Sr incorporated on the Rb sublattice (Sr_{Rb}) in ordered Cs0.5Rb0.5SbO3 (Fm-3m) (1 in 4) was studied in r2SCAN, where its density of states within about 0.4 eV of the Fermi level equals 0.030 states/eV per atom.